First-principles data

| formula | symmetry | case | method | remark | computed electronic band gap [eV] | lab value |
|---|---|---|---|---|---|---|
| C<sub>10</sub>H<sub>8</sub>N<sub>2</sub>S<sub>2</sub> | P2<sub>1</sub>/c | at 4 GPa | HSE06+D3 | - | 3.25 | - |
| Mn<sub>7</sub>NiN<sub>2</sub> | P4/mmm | on the lattice of Mn7PdN2 | BEEF-vdW | doubtful | 0.00 | - |
| Cu<sub>8</sub>InSn<sub>2</sub> | C2/m | - | HSE06 hybrid DFT | - | 0.00 | - |
| Zr5Ru4In | P4/mmm | - | HSE06 hybrid DFT | - | 0.00 | - |
| Zr<sub>3</sub>TaMo<sub>8</sub> | R3m | - | HSE06 hybrid DFT | - | 0.00 | - |
| WCu<sub>3</sub>Al<sub>2</sub> | P6<sub>3</sub>/mmc | - | HSE12+SOC | - | 0.00 | - |
| BaPb<sub>3</sub>O<sub>4</sub> | Cmmm | - | HSE12 | - | 1.09 | - |
| C<sub>6</sub>H<sub>10</sub>Cl<sub>4</sub>N<sub>4</sub>Ni | P-1 | - | r2SCAN+D3(BJ) | - | 1.28 | - |
| Fe<sub>4</sub>Mn<sub>8</sub>In<sub>3</sub>Ga | Pm-3m | - | AM05 | - | 0.00 | - |
| TaNb2Mo3 | P2/m | -0.5% biaxial strain in the (001) plane | DFT (PBEsol) | - | 0.00 | - |
| rutile VO2 | P42/mnm | +1.5% uniaxial strain along [110] | HSEsol | - | 0.00 | unstrained VO2 (monoclinic, P21/c): band gap = 0.7 eV (low-temperature semiconducting phase) |
| Pd<sub>3</sub>Te<sub>8</sub> | R-3 | - | HSE06 hybrid DFT | - | 0.00 | - |